zinc-blende GeSi, P–vacancy complex (PGe–VSi), an ordered alloy, charge -2, spin 1/2, about Cs symmetry, nucleus: Ge with 4 Si at 2.41 to 2.44 Å, 4.19 Å from the atom with the most spin, mean of 2 alike
functional: r²SCAN on HSE06 geometries
remark: rough, as it's sensitive to the k-mesh; the isotropic part lacks core polarization
a_iso(⁷³Ge): -11.5 MHz
⁷³Ge axial hyperfine parameter b (defined by A∥ = a + 2b): -1.72 MHz

tetragonal GeO2, F–vacancy complex (FO–VGe), charge -2, spin 1/2, about Cs symmetry, nucleus: Ge with 6 O at 1.75 to 1.98 Å, 4.32 Å from the atom with the most spin
functional: r²SCAN on HSE06 geometries
remark: the isotropic part lacks core polarization
a_iso(⁷³Ge): 1.71 MHz
⁷³Ge axial hyperfine parameter b (defined by A∥ = a + 2b): 0.01 MHz

quartz (O2Si) (No. 154), Ge–Ge complex (GeSi–GeSi), charge -1, spin 1/2, about C1 symmetry, nucleus: Ge with 4 O at 1.72 to 1.75 Å, part of the defect, 2.87 Å from the atom with the most spin
functional: DD-PBE0 on HSE06 geometries
remark: this charge is never the stable one; the isotropic part lacks core polarization
a_iso(⁷³Ge): 8.84 MHz
⁷³Ge axial hyperfine parameter b (defined by A∥ = a + 2b): 0.48 MHz

diamond-cubic Ge (Fd-3m), vacancy of Ge, at the measured lattice, charge -3, spin 1/2, about C1 symmetry, nucleus: Ge with 3 Ge at 2.49 to 2.53 Å, with the most spin
functional: PBEsol on HSE06 geometries
remark: probably depends on the cell's size; sensitive to the k-mesh; the isotropic part lacks core polarization
a_iso(⁷³Ge): -122 MHz
⁷³Ge axial hyperfine parameter b (defined by A∥ = a + 2b): -4.63 MHz